Relaxed structures from a DFT study of these cases:
- an O vacancy with added H near the interface of amorphous SiO2 on amorphous InGaZnO4
- an O vacancy near the interface of amorphous SiO2 on amorphous InGaZnO4

They can include metastable forms and reference structures, such as a clean host or a free molecule. Learned potentials proposed many of the starting structures, and made any amorphous part.

A periodic cell (Ga20HIn20O149Si35Zn20, charge -4, net moment 1 μB), relaxed in r2SCAN:
245
Lattice="11 0 0 0 11 0 0 0 26.3236" pbc="T T T"
O 7.698 10.129 0.028
O 6.502 4.367 0.222
Si 9.305 10.116 0.249
O 6.871 1.761 0.362
O 0.884 7.712 0.41
O 4.416 2.709 0.482
O 1.732 2.698 0.641
In 5.208 6.204 0.612
H 3.337 7.726 0.623
Ga 6.284 0.058 0.722
Zn 8.808 2.034 0.67
Zn 0.123 5.846 0.719
O 9.982 0.524 0.754
O 2.121 10.652 0.837
O 9.193 6.072 1.158
O 9.659 9.002 1.374
O 6.273 7.75 1.681
In 0.98 1.022 1.762
Zn 3.262 3.539 1.812
Ga 0.397 8.551 2.139
O 8.893 3.22 2.191
O 0.722 4.912 2.31
In 8.275 7.512 2.259
O 4.24 5.237 2.495
O 6.288 10.829 2.534
Zn 5.201 9.023 2.734
Ga 10.473 3.724 2.963
O 2.041 8.093 2.954
O 0.585 10.266 3.096
O 3.034 2.232 3.236
O 5.942 2.833 3.17
O 3.792 10.321 3.169
O 10.375 7.421 3.311
O 0.242 2.09 3.36
Zn 3.412 6.797 3.5
In 4.842 1.069 3.645
Zn 7.764 2.422 3.561
Ga 5.563 4.567 3.663
Ga 2.255 9.733 3.913
O 7.09 5.627 3.962
Zn 0.577 5.996 4.021
O 7.879 8.568 4.077
O 4.894 7.838 4.301
Zn 7.266 10.367 4.288
O 8.529 0.826 4.415
In 10.68 0.58 4.732
O 10.197 4.52 4.657
O 2.286 6.093 4.939
Ga 2.566 2.2 5.012
Zn 6.608 7.248 5.033
In 9.724 8.275 5.106
O 1.86 0.516 5.226
O 4.823 4.702 5.389
O 5.648 10.775 5.353
O 4.381 2.052 5.644
O 7.285 3.09 5.636
In 8.304 4.95 5.6
O 2.592 8.98 5.619
Zn 4.679 8.988 5.895
O 10.821 9.818 5.878
O 1.912 3.519 6.154
Ga 3.168 4.973 6.203
O 0.112 6.996 6.198
O 8.527 6.956 6.266
O 10.228 1.836 6.4
Zn 10.924 3.663 6.362
In 8.085 1.314 6.543
Ga 1.858 7.495 6.455
Ga 5.591 3.432 6.621
Ga 4.724 0.667 6.918
O 6.1 7.819 6.935
O 8.259 10.227 6.898
In 1.981 10.46 7.144
O 9.49 4.696 7.44
O 2.993 6.356 7.406
O 6.646 4.804 7.631
O 4.238 9.989 7.563
O 6.143 1.599 7.671
Ga 9.978 6.623 7.662
Ga 7.502 8.749 7.714
Zn 10.074 9.852 7.706
O 3.01 1.181 7.835
O 4.057 3.882 7.819
O 1.611 8.589 8.178
Ga 2.538 2.848 8.335
Zn 10.471 1.673 8.436
Zn 5.692 6.488 8.352
O 0.406 0.004 8.493
O 8.543 2.101 8.537
O 9.201 8.202 8.519
Ga 7.989 3.922 8.627
O 0.704 3.219 8.691
O 0.332 6.158 8.903
O 6.869 9.379 9.348
In 2.341 6.893 9.367
O 4.406 7.566 9.504
Ga 6.694 1.315 9.554
In 4.736 9.594 9.624
Zn 4.837 3.997 9.732
Ga 10.849 4.571 9.659
O 6.622 3.22 9.915
Zn 1.049 9.582 9.941
O 8.992 4.705 10.031
O 5.095 0.572 10.133
O 3.169 2.893 10.171
O 6.437 6.2 10.397
O 3.611 5.447 10.556
In 8.533 9.343 10.618
O 2.854 10.062 10.783
O 10.425 10.221 10.836
O 7.824 0.71 10.969
In 3.281 1.051 11.102
O 1.49 7.909 11.093
Ga 8.032 5.829 11.203
O 0.659 4.882 11.316
Ga 4.864 6.685 11.268
O 9.944 2.46 11.373
Zn 2.478 4.155 11.484
O 9.137 7.241 11.597
In 7.886 2.757 11.713
Ga 10.703 0.807 11.76
O 1.393 1.526 12.045
O 4.802 8.404 12.07
In 0.24 6.825 12.325
O 5.846 2.517 12.413
O 7.589 9.34 12.521
Zn 10.748 3.741 12.602
O 7.694 4.676 12.601
In 2.76 8.87 12.694
Zn 7.996 0.226 13.042
O 4.665 5.673 13.082
O 3.741 1.108 13.199
O 10.016 0.002 13.355
O 2.26 6.803 13.413
Zn 8.598 7.946 13.442
Ga 5.867 9.178 13.433
O 2.569 4.104 13.457
O 6.096 0.092 13.604
Si 5.283 1.511 13.591
O 10.338 5.425 13.634
O 10.476 8.334 13.692
O 1.452 10.08 13.818
O 8.343 2.062 13.883
In 6.072 4.199 13.902
Si 3.213 5.572 13.877
In 2.002 1.987 14.054
Si 10.893 9.84 14.126
O 10.974 2.656 14.177
O 6.855 7.863 14.457
O 4.224 9.213 14.505
O 5.324 2.483 14.865
Si 9.528 2.489 14.906
Si 9.853 5.386 15.17
O 9.152 3.968 15.502
O 6.41 5.376 15.508
O 3.5 5.629 15.48
O 8.786 6.588 15.458
Si 7.152 6.759 15.629
O 10.39 9.987 15.686
Si 4.217 9.74 16.037
O 2.142 2.002 16.066
O 0.145 5.61 16.117
O 9.773 1.519 16.177
O 5.451 10.765 16.227
O 2.881 10.514 16.492
O 7.959 10.768 16.588
Si 9.559 10.99 16.635
Si 3.705 5.161 17.011
O 4.497 3.778 17.089
O 6.825 7.392 17.09
O 4.447 8.55 17.1
Si 2.599 0.966 17.179
Si 6.572 0.271 17.252
O 6.422 1.869 17.52
Si 0.697 5.552 17.616
O 2.216 5.003 17.66
Si 5.423 7.541 17.885
O 3.899 1.448 18.044
Si 5.043 2.591 18.01
O 4.563 6.177 17.951
O 0.69 7.072 18.203
O 10.055 10.761 18.158
O 1.484 0.732 18.33
O 10.719 4.644 18.534
O 6.423 10.568 18.695
Si 0.055 0.68 19.036
O 10.367 2.127 19.118
O 5.852 8.101 19.358
O 5.318 3.219 19.492
O 2.673 8.195 19.596
Si 10.456 3.595 19.735
Si 1.21 7.491 19.663
Si 5.976 9.638 19.915
O 0.198 8.524 20.383
O 4.469 9.984 20.425
O 0.22 0.12 20.541
O 9.084 3.885 20.534
O 3.11 4.227 20.527
O 1.31 6.171 20.573
O 0.66 3.66 20.811
Si 4.686 3.998 20.75
Si 3.374 8.901 20.891
O 5.323 5.479 20.977
O 6.986 9.89 21.139
Si 1.756 4.764 21.203
Si 0.603 9.777 21.343
O 2.191 9.68 21.671
O 4.014 7.721 21.797
O 4.867 3.143 22.103
Si 8.782 4.279 22.077
O 8.679 5.889 22.105
Si 5.034 6.523 22.187
O 6.534 1.219 22.348
O 7.38 3.671 22.575
O 6.434 7.193 22.597
Si 6.923 10.668 22.597
O 10.847 9.721 22.739
O 1.881 5.007 22.788
Si 6.168 2.66 22.944
O 9.983 3.788 23.03
Si 7.926 6.84 23.177
O 8.459 10.748 23.155
O 8.782 8.195 23.261
O 4.337 5.707 23.418
Si 9.492 9.594 23.595
O 5.892 9.999 23.58
Si 2.877 5.304 24.034
O 5.839 2.735 24.51
O 0.729 2.574 24.557
Si 10.474 3.595 24.571
O 7.715 6.192 24.598
O 2.924 3.93 24.89
O 2.373 6.594 24.89
In 5.615 8.567 25.037
O 2.825 1.093 25.051
O 2.674 9.271 25.127
O 9.947 9.709 25.132
O 10.732 5.009 25.311
Si 2.147 2.557 25.396
O 9.144 3.037 25.363
Si 2.289 7.871 25.917
Si 3.099 10.707 25.905
In 8.431 4.95 26.012
Si 5.833 2.928 26.145
O 4.7 10.51 26.243

A periodic cell (Ga20HIn20O149Si35Zn20, charge -3), relaxed in r2SCAN:
245
Lattice="11 0 0 0 11 0 0 0 26.3236" pbc="T T T"
O 7.534 9.975 0.002
Si 9.197 10.007 0.147
O 6.54 4.476 0.156
O 6.907 1.799 0.306
O 0.858 7.717 0.387
O 9.789 0.443 0.461
O 4.501 2.807 0.513
In 5.215 6.208 0.616
Ga 6.27 0.145 0.727
Zn 8.894 2.054 0.652
O 1.875 2.685 0.721
Zn 0.125 5.845 0.695
H 3.284 7.632 0.657
O 2.104 10.61 0.793
O 9.204 6.042 1.163
O 9.613 8.995 1.354
O 6.328 7.882 1.561
Zn 3.312 3.643 1.806
In 1.613 1.063 2.102
Ga 0.401 8.618 2.091
O 8.968 3.193 2.193
O 0.79 4.912 2.261
In 8.319 7.484 2.296
O 4.326 5.325 2.401
O 6.303 10.886 2.535
Zn 5.216 9.135 2.728
Ga 10.562 3.697 2.928
O 2.072 8.116 2.907
O 5.98 2.888 3.142
O 0.639 10.288 3.101
O 3.733 10.454 3.12
O 3.086 2.283 3.248
O 10.419 7.455 3.285
O 0.353 2.099 3.385
Zn 7.808 2.451 3.541
Zn 3.45 6.864 3.509
Ga 5.631 4.62 3.641
In 4.919 1.119 3.7
O 7.136 5.711 3.887
Ga 2.281 9.695 3.931
Zn 0.617 6.016 3.974
O 7.908 8.601 4.061
O 4.948 7.917 4.241
Zn 7.307 10.389 4.329
O 8.546 0.861 4.417
O 10.26 4.535 4.609
In 10.693 0.601 4.711
O 2.325 6.114 4.9
Zn 6.655 7.296 5.046
Ga 2.598 2.224 5.07
In 9.765 8.303 5.088
O 1.899 0.539 5.216
O 4.856 4.756 5.343
O 5.651 10.793 5.345
In 8.372 4.979 5.53
O 4.424 2.101 5.637
O 7.31 3.148 5.613
O 2.639 8.983 5.62
Zn 4.708 9.01 5.917
O 10.859 9.845 5.871
O 1.94 3.57 6.152
Ga 3.202 5.019 6.188
O 0.131 7.008 6.175
O 8.541 6.973 6.206
Zn 10.949 3.695 6.35
O 10.263 1.865 6.386
In 8.122 1.37 6.544
Ga 1.859 7.526 6.474
Ga 5.629 3.499 6.614
Ga 4.74 0.712 6.938
O 6.117 7.856 6.929
O 8.271 10.267 6.871
In 1.999 10.492 7.144
O 9.504 4.73 7.406
O 3.008 6.392 7.394
O 6.655 4.85 7.634
Ga 9.985 6.646 7.641
O 4.247 10.032 7.569
O 6.174 1.639 7.658
Ga 7.513 8.802 7.712
Zn 10.09 9.882 7.695
O 3.017 1.242 7.786
O 4.082 3.93 7.794
O 1.618 8.618 8.163
Ga 2.555 2.904 8.324
Zn 10.498 1.709 8.43
Zn 5.712 6.53 8.369
O 0.424 0.034 8.485
O 8.574 2.149 8.527
O 9.208 8.226 8.476
Ga 8.005 3.962 8.614
O 0.719 3.262 8.68
O 0.347 6.19 8.88
O 6.875 9.406 9.347
In 2.346 6.925 9.367
Ga 6.694 1.35 9.548
O 4.408 7.6 9.5
Ga 10.855 4.611 9.65
In 4.739 9.621 9.64
Zn 4.854 4.038 9.728
O 6.634 3.251 9.904
Zn 1.045 9.614 9.942
O 8.998 4.766 10.003
O 5.084 0.612 10.098
O 3.183 2.93 10.151
O 6.425 6.224 10.398
O 3.606 5.479 10.541
In 8.518 9.395 10.638
O 2.851 10.093 10.774
O 10.412 10.263 10.81
O 7.813 0.73 10.957
In 3.273 1.085 11.084
O 1.48 7.942 11.085
Ga 8.027 5.859 11.195
O 0.651 4.915 11.309
Ga 4.855 6.712 11.278
O 9.929 2.5 11.36
Zn 2.47 4.184 11.465
O 9.121 7.28 11.588
Ga 10.684 0.845 11.746
In 7.875 2.777 11.716
O 1.378 1.563 12.012
O 4.789 8.438 12.067
In 0.23 6.856 12.321
O 5.834 2.53 12.399
O 7.572 9.373 12.531
Zn 10.738 3.774 12.6
O 7.679 4.701 12.586
In 2.747 8.901 12.698
Zn 7.975 0.249 13.064
O 4.648 5.695 13.07
O 3.725 1.127 13.172
O 9.999 0.03 13.333
O 2.548 4.126 13.431
O 2.247 6.828 13.403
Zn 8.582 7.969 13.443
Ga 5.842 9.204 13.448
O 6.072 0.112 13.622
Si 5.263 1.532 13.582
O 10.317 5.455 13.624
O 10.463 8.364 13.676
O 1.433 10.12 13.8
O 8.319 2.081 13.871
In 6.056 4.218 13.892
Si 3.193 5.589 13.865
In 1.982 2.006 14.024
Si 10.875 9.872 14.11
O 10.948 2.667 14.166
O 6.825 7.872 14.434
O 4.183 9.241 14.507
O 5.298 2.507 14.85
Si 9.502 2.505 14.899
Si 9.824 5.406 15.159
O 8.758 6.612 15.444
O 9.119 3.987 15.479
O 6.389 5.389 15.499
O 3.475 5.623 15.468
Si 7.121 6.777 15.615
O 10.367 10.014 15.667
O 2.161 2.035 16.022
O 0.114 5.611 16.112
Si 4.155 9.739 16.053
O 9.726 1.534 16.174
O 5.421 10.717 16.277
O 2.824 10.529 16.512
Si 9.531 0 16.63
O 7.934 10.748 16.603
Si 3.676 5.147 16.998
O 4.469 3.765 17.076
O 6.772 7.424 17.062
O 4.353 8.519 17.09
Si 2.557 1.005 17.162
Si 6.551 0.24 17.283
O 6.395 1.842 17.503
Si 0.656 5.516 17.612
O 2.188 5.005 17.652
O 4.542 6.152 17.939
Si 5.367 7.532 17.86
O 3.865 1.442 18.037
Si 5.019 2.572 17.985
O 10.041 10.763 18.147
O 0.585 7.015 18.247
O 1.396 0.892 18.286
O 10.702 4.55 18.497
O 6.43 10.571 18.755
Si 0.003 0.703 19.041
O 10.2 2.086 19.249
O 5.793 8.086 19.334
O 5.314 3.18 19.469
O 2.591 8.138 19.588
Si 1.134 7.431 19.695
Si 10.426 3.586 19.76
Si 5.893 9.611 19.918
O 0.141 8.462 20.448
O 4.365 9.959 20.36
O 0.268 0.071 20.5
O 9.135 4.075 20.611
O 3.124 4.186 20.57
O 1.272 6.107 20.598
Si 4.701 3.928 20.746
O 0.686 3.579 20.771
Si 3.323 8.84 20.862
O 5.345 5.401 20.981
Si 1.746 4.698 21.207
O 6.796 9.778 21.235
Si 0.59 9.745 21.348
O 4.022 7.668 21.735
O 2.167 9.593 21.702
O 4.917 3.032 22.067
Si 8.79 4.003 22.192
Si 5.009 6.462 22.161
O 7.515 3.056 22.422
O 6.425 7.061 22.589
O 6.109 0.856 22.755
O 1.835 4.928 22.802
O 8.473 5.475 22.766
O 10.832 9.793 22.75
Si 6.791 10.391 22.761
O 8.879 8.067 22.878
Si 6.119 2.442 22.971
O 10.083 3.512 23.015
O 8.365 10.623 23.14
Si 7.871 6.876 23.262
O 4.295 5.662 23.394
Si 9.443 9.471 23.482
O 6.061 9.44 23.796
Si 2.849 5.244 24.025
O 5.865 2.876 24.495
Si 10.482 3.553 24.595
O 0.722 2.528 24.735
O 2.935 3.883 24.899
O 2.366 6.517 24.921
O 7.691 6.829 24.874
O 2.906 1.065 25.09
O 2.715 9.197 25.134
O 9.719 9.37 25.059
O 10.704 5.043 25.224
O 9.083 3.148 25.364
Si 2.191 2.51 25.46
In 6.123 8.43 25.559
In 8.454 5.122 25.878
Si 2.279 7.819 25.916
Si 3.131 10.632 25.897
Si 5.895 3.001 26.124
O 4.735 10.417 26.279

A periodic cell (Ga20HIn20O149Si35Zn20, net moment 1 μB), relaxed in r2SCAN:
245
Lattice="11 0 0 0 11 0 0 0 26.3236" pbc="T T T"
Si 9.415 10.137 0.081
O 7.728 10.052 0.202
H 3.889 7.403 0.304
O 9.929 0.594 0.364
O 6.816 1.877 0.394
O 1.34 7.543 0.473
Zn 8.911 2.146 0.564
O 4.809 3.764 0.624
Zn 0.431 5.739 0.588
O 2.24 2.526 0.693
Ga 6.305 0.171 0.759
O 2.329 10.507 0.819
O 9.521 6.024 0.905
O 6.579 7.514 1.031
O 10.037 9.079 1.159
In 5.886 5.586 1.393
In 8.677 7.602 1.813
Zn 2.959 3.897 1.949
Ga 0.814 8.662 1.985
In 1.913 1.013 2.188
O 9 3.219 2.154
O 0.997 4.716 2.19
O 5.964 10.723 2.478
O 4.159 5.334 2.688
Zn 4.507 9.339 2.704
O 2.588 8.409 2.847
Ga 10.641 3.576 2.855
O 10.816 7.434 3.104
O 0.696 10.253 3.095
O 5.898 2.717 3.174
O 0.406 1.979 3.287
Zn 7.779 2.468 3.404
O 3.449 10.879 3.397
O 3.086 2.535 3.462
O 6.801 5.472 3.487
O 8.082 8.564 3.533
Zn 3.53 6.922 3.733
Ga 5.326 4.327 3.827
Zn 7.354 10.286 3.845
Zn 0.696 5.873 3.916
In 4.981 1.104 4.082
O 8.48 0.835 4.206
O 5.019 8.15 4.237
Ga 2.146 9.826 4.189
O 10.294 4.479 4.493
Zn 6.712 7.309 4.499
In 10.569 0.587 4.624
In 9.772 8.108 4.819
O 2.296 6.102 4.969
Ga 2.483 2.173 5.183
In 8.318 4.877 5.306
O 6.14 10.804 5.312
O 1.662 0.524 5.412
O 4.704 4.599 5.507
O 7.179 3.157 5.562
O 8.264 6.876 5.578
O 2.542 8.958 5.723
O 10.447 9.798 5.695
O 4.182 1.851 5.937
Zn 5.024 9.214 6.011
O 0.034 6.957 6.133
O 10.033 1.835 6.29
O 1.79 3.518 6.295
Zn 10.793 3.628 6.338
Ga 3.065 4.951 6.326
In 7.864 1.217 6.351
Ga 1.767 7.482 6.518
Ga 5.576 3.51 6.791
O 6.129 7.946 7.067
O 9.366 4.781 7.256
In 1.969 10.442 7.279
O 2.902 6.365 7.462
O 8.137 10.508 7.525
O 6.087 1.813 7.611
Ga 10.028 6.531 7.648
Zn 10 9.777 7.593
O 4.188 10.114 7.576
Ga 4.461 0.934 7.682
O 6.529 4.89 7.708
O 3.933 3.88 7.915
Ga 7.458 8.837 7.92
O 2.7 1.224 8.242
O 9.152 8.055 8.18
O 1.472 8.568 8.193
Zn 10.3 1.606 8.325
O 8.448 2.223 8.449
Zn 5.672 6.594 8.424
O 0.26 10.948 8.441
Ga 2.337 2.994 8.473
Ga 7.93 4.03 8.607
O 0.497 3.187 8.771
O 0.353 6.063 8.865
Ga 6.798 1.465 9.408
In 2.268 6.94 9.428
O 4.316 7.61 9.527
O 5.016 0.693 9.69
O 6.841 9.091 9.659
Ga 10.755 4.572 9.757
In 4.748 9.588 9.753
O 6.592 3.292 9.939
Zn 4.802 4.084 9.851
O 8.925 4.899 9.93
Zn 0.889 9.63 9.988
O 3.093 3.019 10.26
O 6.289 6.126 10.45
O 3.485 5.532 10.608
O 2.82 10.102 10.742
O 7.659 0.726 10.861
In 8.348 9.687 10.933
O 10.309 10.354 10.879
In 3.125 1.107 10.978
O 1.37 7.995 11.101
Ga 7.928 5.854 11.238
Ga 4.774 6.726 11.337
O 9.77 2.545 11.436
O 0.537 4.948 11.382
Zn 2.369 4.25 11.568
O 8.985 7.291 11.683
Ga 10.577 0.919 11.85
In 7.729 2.669 11.816
O 1.273 1.615 11.989
O 4.767 8.51 12.043
O 5.707 2.53 12.371
In 0.139 6.909 12.37
O 7.624 4.645 12.602
Zn 10.551 3.846 12.67
In 2.7 8.936 12.724
O 7.6 9.501 12.867
O 3.606 1.109 13.059
O 4.586 5.731 13.093
O 9.934 0.078 13.437
O 2.201 6.873 13.401
Si 5.107 1.542 13.544
O 2.477 4.176 13.497
Ga 5.772 9.203 13.52
Zn 8.528 7.906 13.555
O 5.94 0.146 13.653
O 10.246 5.516 13.681
O 10.42 8.409 13.717
Zn 7.918 0.226 13.797
O 1.387 10.179 13.756
In 5.965 4.22 13.911
Si 3.135 5.637 13.91
In 1.915 2.04 14.006
O 8.227 2.13 14.051
O 10.87 2.698 14.179
Si 10.855 9.907 14.154
O 6.652 7.738 14.379
O 4.099 9.213 14.508
O 5.091 2.53 14.798
Si 9.479 2.575 15.013
Si 9.78 5.484 15.226
O 8.671 6.674 15.435
O 3.454 5.676 15.498
O 9.122 4.056 15.586
O 6.385 5.296 15.551
Si 7.016 6.736 15.616
O 10.426 10.06 15.73
O 2.122 2.048 15.988
Si 4.083 9.705 16.066
O 0.067 5.744 16.154
O 5.417 10.603 16.25
O 9.749 1.582 16.257
O 7.939 10.787 16.42
O 2.779 10.545 16.482
Si 9.543 0.034 16.663
Si 3.632 5.137 17.018
O 6.667 7.433 17.029
Si 2.507 1.02 17.135
O 4.438 3.763 17.071
O 4.24 8.488 17.106
Si 6.552 0.205 17.199
O 6.355 1.803 17.366
O 2.135 4.962 17.635
Si 0.634 5.556 17.641
Si 5.008 2.54 17.925
Si 5.286 7.525 17.87
O 3.833 1.43 17.999
O 4.484 6.135 17.978
O 1.317 0.913 18.226
O 9.939 10.794 18.204
O 0.656 7.042 18.297
O 10.646 4.599 18.501
O 6.532 10.547 18.676
Si 10.966 0.727 19.057
O 10.163 2.111 19.296
O 5.783 8.099 19.313
O 5.412 3.095 19.406
O 2.702 8.163 19.605
Si 1.262 7.427 19.728
Si 10.418 3.622 19.763
Si 5.956 9.629 19.861
O 4.452 10.016 20.342
O 3.179 3.994 20.445
O 0.318 0.064 20.481
O 0.273 8.434 20.518
O 1.471 6.08 20.584
O 0.715 3.593 20.716
Si 4.765 3.86 20.655
O 9.169 4.145 20.679
O 5.299 5.383 20.845
Si 3.437 8.879 20.867
Si 1.866 4.621 21.119
O 6.872 9.804 21.172
Si 0.711 9.767 21.342
O 2.288 9.649 21.704
O 4.153 7.709 21.752
O 5.043 3.04 22.02
Si 5.108 6.439 22.053
Si 8.914 3.978 22.263
O 6.604 6.956 22.342
O 7.62 3.072 22.542
O 2.048 4.791 22.715
Si 6.889 10.4 22.691
O 6.182 0.849 22.803
O 9.011 8.076 22.776
O 10.964 9.836 22.756
Si 6.19 2.444 22.979
O 10.252 3.421 22.97
O 8.665 5.432 23.013
O 8.465 10.652 23.024
Si 7.969 6.916 23.158
O 4.498 5.629 23.35
Si 9.537 9.503 23.378
O 6.241 9.363 23.727
Si 3.058 5.1 23.929
O 5.852 2.862 24.509
Si 10.691 3.417 24.536
O 0.884 2.354 24.745
O 3.112 3.718 24.788
O 2.535 6.357 24.831
O 7.706 6.962 24.767
O 9.713 9.425 24.975
O 3.126 0.948 25.074
O 0.014 4.917 25.125
O 2.889 9.082 25.093
O 9.265 3.131 25.285
Si 2.374 2.384 25.4
In 8.803 5.244 25.495
In 6.459 8.559 25.552
Si 2.648 7.634 25.82
Si 3.287 10.503 25.854
Si 6.047 3.207 26.077
O 4.907 10.277 26.218
O 7.041 4.502 26.274

A periodic cell (Ga20HIn20O149Si35Zn20, net moment 1 μB), relaxed in r2SCAN:
245
Lattice="11 0 0 0 11 0 0 0 26.3236" pbc="T T T"
O 7.608 10.043 0.038
Si 9.286 10.067 0.132
O 6.756 1.922 0.393
O 1.035 7.583 0.409
O 9.789 0.515 0.5
O 4.617 3.686 0.523
Zn 8.865 2.122 0.643
H 3.516 7.432 0.582
Ga 6.285 0.199 0.679
O 2.141 2.488 0.711
Zn 0.283 5.722 0.682
In 5.263 5.879 0.725
O 2.136 10.468 0.769
O 9.361 6 1.027
O 6.34 7.749 1.309
O 9.753 9.006 1.288
Zn 3.046 3.8 1.935
Ga 0.57 8.589 2.02
In 8.444 7.461 2.071
In 1.89 0.932 2.182
O 9.048 3.192 2.227
O 1.027 4.734 2.227
O 6.228 10.848 2.457
O 4.316 5.348 2.586
Zn 5.131 9.216 2.69
Ga 10.693 3.576 2.906
O 2.268 8.13 2.861
O 0.704 10.204 3.132
O 5.997 2.807 3.184
O 10.602 7.353 3.153
O 3.64 10.622 3.178
O 0.474 1.984 3.325
O 3.162 2.37 3.377
Zn 7.848 2.448 3.511
Zn 3.573 6.894 3.615
Ga 5.598 4.519 3.711
O 8.026 8.525 3.819
In 4.992 1.106 3.926
O 7.072 5.642 3.877
Zn 0.729 5.93 3.959
Ga 2.306 9.633 3.985
Zn 7.454 10.329 3.976
O 5.048 8.053 4.224
O 8.598 0.831 4.334
O 10.364 4.479 4.545
In 10.713 0.579 4.683
O 2.394 6.092 4.928
In 9.857 8.195 4.91
Zn 6.753 7.336 4.984
Ga 2.597 2.192 5.158
O 6.025 10.767 5.22
O 1.823 0.542 5.338
O 4.811 4.604 5.395
In 8.424 4.924 5.391
O 7.328 3.141 5.577
O 2.686 8.979 5.654
O 10.656 9.818 5.814
O 4.324 1.913 5.868
Zn 4.91 9.245 5.92
O 8.564 6.916 5.964
O 0.185 6.982 6.102
O 1.913 3.548 6.245
Ga 3.199 4.979 6.254
In 8.043 1.298 6.436
O 10.205 1.838 6.351
Zn 10.918 3.648 6.365
Ga 1.906 7.506 6.479
Ga 5.651 3.477 6.676
O 6.179 7.921 6.927
In 1.994 10.47 7.184
O 9.474 4.742 7.312
O 3.044 6.382 7.423
O 8.202 10.445 7.352
Ga 10.005 6.607 7.53
Ga 4.532 0.938 7.591
O 6.172 1.791 7.598
O 6.608 4.886 7.633
O 4.236 10.122 7.566
Zn 10.061 9.814 7.686
Ga 7.51 8.812 7.848
O 4.042 3.899 7.865
O 2.769 1.262 8.119
O 1.588 8.606 8.135
Zn 5.66 6.572 8.347
O 9.211 8.117 8.307
Zn 10.422 1.658 8.39
Ga 2.435 3.023 8.412
O 8.53 2.207 8.463
O 0.36 10.983 8.476
Ga 7.981 4.021 8.591
O 0.599 3.26 8.729
O 0.373 6.156 8.784
Ga 6.796 1.462 9.417
In 2.301 6.963 9.376
O 4.369 7.62 9.48
O 6.846 9.124 9.554
O 5.025 0.712 9.677
Ga 10.797 4.666 9.657
In 4.755 9.609 9.704
Zn 4.855 4.105 9.805
O 6.639 3.297 9.909
O 8.96 4.888 9.928
Zn 0.959 9.656 9.973
O 3.148 3.03 10.215
O 6.301 6.106 10.407
O 3.501 5.552 10.557
O 2.859 10.12 10.737
O 7.683 0.698 10.838
O 10.326 10.328 10.843
In 8.374 9.623 10.866
In 3.178 1.127 10.966
O 1.404 8.005 11.068
Ga 7.944 5.849 11.203
O 0.557 4.97 11.317
Ga 4.793 6.732 11.299
O 9.798 2.516 11.4
Zn 2.388 4.263 11.509
O 8.985 7.302 11.646
Ga 10.601 0.892 11.814
In 7.765 2.667 11.791
O 1.299 1.595 11.951
O 4.776 8.498 12.03
O 5.736 2.511 12.336
In 0.158 6.915 12.333
Zn 10.59 3.842 12.602
O 7.635 4.648 12.572
In 2.715 8.939 12.716
O 7.592 9.478 12.792
O 3.63 1.118 13.049
O 4.592 5.725 13.06
O 9.948 0.063 13.401
O 2.48 4.173 13.443
O 2.209 6.872 13.371
Si 5.137 1.542 13.526
Zn 8.53 7.907 13.531
Ga 5.776 9.204 13.505
O 5.958 0.138 13.643
O 10.267 5.509 13.638
Zn 7.935 0.214 13.674
O 10.424 8.399 13.69
O 1.388 10.166 13.758
In 5.984 4.229 13.883
Si 3.139 5.63 13.877
In 1.923 2.038 13.974
O 8.24 2.109 13.987
O 10.879 2.694 14.128
Si 10.851 9.895 14.143
O 6.668 7.773 14.389
O 4.103 9.234 14.5
O 5.132 2.54 14.772
Si 9.484 2.559 14.957
Si 9.781 5.467 15.18
O 8.675 6.66 15.396
O 9.106 4.04 15.516
O 6.371 5.317 15.523
O 3.438 5.664 15.469
Si 7.023 6.746 15.61
O 10.377 10.045 15.706
O 2.123 2.038 15.956
O 0.05 5.701 16.137
Si 4.079 9.72 16.065
O 9.741 1.57 16.205
O 5.395 10.638 16.265
O 2.762 10.538 16.493
O 7.913 10.794 16.481
Si 9.519 0.034 16.654
O 4.413 3.762 17.046
Si 3.615 5.143 16.998
O 6.679 7.423 17.035
Si 2.487 1.025 17.125
O 4.252 8.491 17.088
Si 6.524 0.219 17.241
O 6.33 1.818 17.414
O 2.12 4.979 17.626
Si 0.609 5.55 17.633
Si 4.97 2.558 17.937
Si 5.287 7.525 17.864
O 3.802 1.441 17.999
O 4.478 6.136 17.954
O 1.29 0.957 18.211
O 9.942 10.811 18.191
O 0.608 7.049 18.262
O 10.631 4.603 18.518
O 6.47 10.557 18.719
Si 10.947 0.755 19.053
O 10.127 2.128 19.305
O 5.759 8.095 19.317
O 5.324 3.14 19.416
O 2.635 8.148 19.609
Si 1.176 7.445 19.707
Si 10.381 3.637 19.789
Si 5.904 9.618 19.896
O 4.39 9.983 20.368
O 0.305 0.094 20.479
O 3.127 4.104 20.517
O 0.185 8.473 20.468
O 1.33 6.104 20.582
Si 4.709 3.889 20.691
O 9.139 4.17 20.712
O 0.673 3.594 20.751
O 5.312 5.381 20.914
Si 3.363 8.852 20.882
Si 1.776 4.676 21.157
O 6.805 9.781 21.224
Si 0.634 9.775 21.334
O 2.204 9.612 21.718
O 4.074 7.677 21.762
O 4.967 3.013 22.023
Si 5.038 6.429 22.115
Si 8.838 3.985 22.29
O 7.55 3.055 22.511
O 6.506 6.973 22.485
O 10.859 9.84 22.733
O 6.118 0.837 22.824
O 1.898 4.891 22.755
Si 6.792 10.368 22.753
O 8.951 8.046 22.87
Si 6.126 2.432 22.977
O 10.16 3.425 23.027
O 8.552 5.413 23.077
O 8.36 10.594 23.146
Si 7.894 6.904 23.261
O 4.376 5.606 23.379
Si 9.483 9.482 23.453
O 6.075 9.369 23.778
Si 2.934 5.098 23.967
O 5.802 2.878 24.5
Si 10.564 3.404 24.601
O 0.744 2.325 24.809
O 2.964 3.677 24.753
O 7.657 6.972 24.878
O 2.473 6.315 24.961
O 9.765 9.419 25.04
O 3.02 0.92 25.079
O 2.843 9.031 25.129
O 10.878 4.896 25.22
O 9.131 3.109 25.343
Si 2.257 2.35 25.417
In 8.677 5.214 25.615
In 6.279 8.509 25.595
Si 2.43 7.643 25.894
Si 3.181 10.483 25.881
Si 5.95 3.212 26.076
O 6.844 4.571 26.312
O 4.791 10.306 26.314
